| Compound | System | Method | Remark | Total electron-impact ionization cross section at 200 eV [Å²] | Total electron-impact ionization cross section at 500 eV [Å²] | Total electron-impact ionization cross section at 1000 eV [Å²] |
|---|---|---|---|---|---|---|
| gaseous NiF2 | name: nickel difluoride | binary-encounter-Bethe (BEB) theory on Hartree-Fock orbitals with an ωB97M-V threshold | not checked against measurements; Hartree-Fock's electronic state may differ from DFT's | 4.52 | 3.22 | 2.13 |
| gaseous H2SO4 | name: sulfuric acid | binary-encounter-Bethe (BEB) theory on Hartree-Fock orbitals with an ωB97M-V threshold | not checked against measurements | 6.93 | 4.43 | 2.78 |
| gaseous OsF6 | name: osmium hexafluoride | binary-encounter-Bethe (BEB) theory on Hartree-Fock orbitals with an ωB97M-V threshold | not checked against measurements; its ionization threshold is unsure; Hartree-Fock's electronic state may differ from DFT's | 8.42 | 5.79 | 3.75 |
| gaseous IrOF4 | name: tetrafluorooxoiridium | binary-encounter-Bethe (BEB) theory on Hartree-Fock orbitals with an ωB97M-V threshold | not checked against measurements; its ionization threshold is unsure; Hartree-Fock's electronic state may differ from DFT's | 8.02 | 5.43 | 3.49 |
| gaseous C2H6 | name: ethane | binary-encounter-Bethe (BEB) theory on Hartree-Fock orbitals with an ωB97M-V threshold | not checked against measurements | 4.68 | 2.72 | 1.64 |
| gaseous ClF2 | name: chlorine difluoride | binary-encounter-Bethe (BEB) theory on Hartree-Fock orbitals with an ωB97M-V threshold | not checked against measurements | 4.23 | 2.74 | 1.73 |